gaseous RhI4⁺, triplet, rearranged, cation of: rhodium tetraiodide by ωB97X-D3(BJ) (remark: a ground state's spin is unsure) => smallest Rh–I separation 2.558 Å